rev-vdW-DF2 predicts that CdGeHf2Cl12 (R-3m) (remark: doubtful) has an electron band mass of 2.41 mₑ.